## cubic FeCoAl2 (Fm-3m, No. 225), under 10 GPa
PET-OMAD-S (machine-learned potential) results
mean atomic volume: 11 Å^3/atom

## CaB2S4 (Cccm)
r2SCAN results
remark: without LO-TO splitting
highest Γ-point phonon frequency: 800 cm-1

## AcLuS3 (Cmcm)
PBEsol results
remark: doubtful
low-frequency dielectric constant: 18

## trigonal InGa5As5Sb (P3m1, No. 156)
PBEsol results
second-order elastic constant C44: 28.78 GPa
ν (Hill average): 0.266
estimated Vickers hardness (empirical correlation): 5.192 GPa
speed of sound (longitudinal, polycrystalline): 4.462 km s⁻¹
v_t (polycrystal): 2.521 km s⁻¹
Debye temperature Θ_D from the average sound velocity: 287.2 K